We ran r²SCAN with HSE06 band edges on a Ge-on-As antisite defect (Ge_As) in chalcopyrite magnesium germanium arsenide (defect formation energy minimized over growth conditions) and found that its formation energy at the VBM for charge state +2 is 2.07 eV, its formation energy at the VBM for charge state +1 is 1.60 eV, its formation energy at the VBM for charge state 0 is 1.46 eV and its formation energy at the VBM for charge state -1 is 2.09 eV.
When a N dopant on an O site (N_O) in thulium oxyiodide (TmOI) in P4/nmm (defect formation energy minimized over growth conditions) is calculated with r²SCAN+rVV10 with HSE06 band edges (remark: further charges may be stable), the formation energy at the VBM for charge state +1 is 1.96 eV, the formation energy at the VBM for charge state 0 is 1.76 eV and the formation energy at the VBM for charge state -1 is 2.58 eV.